Calculated properties

an O vacancy with added N near the interface of amorphous SiO2 on amorphous InGaZnO4, 5.6 Å into the amorphous SiO2 from interface 1 | TASK (remark: one site in one model; a metastable level in HSE06; the same calculation in HSE06 missed its lab check) | defect level (+2/+1) above E_V of a-InGaZnO₄: 0.49 eV | defect level (+1/0) above E_V of a-InGaZnO₄: 0.10 eV